- InGaZnO4 in the amorphous state, Zn atom (bonded to 4 O; to 5 O without the defect; 2.13 Å from the defect) at an O vacancy (charge 0; the missing O was bonded to 1 In, 1 Ga and 2 Zn; nearest metals In at 1.7 Å, Zn at 1.9 Å, Zn at 2.1 Å, Ga at 2.6 Å and In at 3.3 Å): HSE06 on r2SCAN geometries (remark: such values missed their lab check; a learned potential made the glass) QCC C_Q for Zn-67 16.0 MHz